DFT results

Within r²SCAN with HSE06's shift, amorphous Si0.57Al0.43O0.68N0.737 (remark: a learned potential made the glass) is found to have a calculated Tauc gap of 5.14 eV and a refractive index at 633 nm of 1.845.

amorphous Ge21Se79 was studied in a learned potential, where its density equals 3.948 g/cm³, its number density equals 30.62 atoms/nm³ and its mean coordination equals 2.423.

Within r²SCAN with HSE06's shift, amorphous 70.2HfO2·23.4SiO2·6.4Ta2O5 (remark: a learned potential made the glass) is found to have a calculated Tauc gap of 5.31 eV and a refractive index at 633 nm of 1.967.

Within r²SCAN with HSE06's shift, amorphous 33.3Ta2O5·66.7ZrO2 (remark: a learned potential made the glass) is found to have a calculated Tauc gap of 4.81 eV and a refractive index at 633 nm of 2.170.

Within DFT-r2SCAN, amorphous Hf92Lu8 oxide (remark: a learned potential made the glass) is found to have a static dielectric constant of 18.6.

amorphous Ge14Te62S24 was studied in r²SCAN with HSE06's shift (remark: a learned potential made the glass; this method failed a lab check: Tauc gap, between like materials), where its calculated Tauc gap equals 0.683 eV.

Within DFT-r2SCAN, amorphous Ge27Sb26Se28S19 (remark: a learned potential made the glass) is found to have a static dielectric constant of 24.6.

amorphous 74.2ZrO2·19.5Ta2O5·6.3Sc2O3 was studied in r²SCAN+rVV10 (remark: a learned potential made the glass), where its density equals 6.189 g/cm³, its Young's modulus equals 115 GPa, its mean coordination of the cations equals 6.21, its mean bond length equals 2.080 Å and its formation energy equals -3.45 eV/atom.

Within r²SCAN with HSE06's shift, amorphous As37Ge24Se39 (remark: a learned potential made the glass; this method failed a lab check: Tauc gap, between like materials) is found to have a calculated Tauc gap of 1.13 eV.

Within DFT-r2SCAN, amorphous Al0.74Si0.18B0.08O0.897N0.462 (remark: a learned potential made the glass) is found to have a static dielectric constant of 8.53.

Within r²SCAN with HSE06's shift, amorphous Ge31As25Sb13Te31 (remark: a learned potential made the glass) is found to have a refractive index at 1550 nm of 4.887.

Within r²SCAN with HSE06's shift, amorphous 70ZnO·23SiO2·7HfO2 (remark: a learned potential made the glass) is found to have a refractive index at 633 nm of 1.820.

Within DFT-r2SCAN, amorphous As14Si6Se59S21 (remark: a learned potential made the glass) is found to have a static dielectric constant of 7.46.

amorphous Fe60Ta10Zr10Si20 was studied in DFT-r2SCAN (remark: a learned potential made the glass), where its density equals 8.115 g/cm³, its mean coordination equals 12.3, its mean bond length equals 2.676 Å and its formation energy equals -0.113 eV/atom.

amorphous 86SiO2·14SrO was studied in DFT-r2SCAN (remark: a learned potential made the glass), where its static dielectric constant equals 5.53.

amorphous 59.9HfO2·27.1SiO2·13Nb2O5 was studied in r²SCAN+rVV10 (remark: a learned potential made the glass), where its density equals 6.304 g/cm³, its Young's modulus equals 97.5 GPa, its mean coordination of the cations equals 5.53, its mean bond length equals 1.983 Å and its formation energy equals -3.30 eV/atom.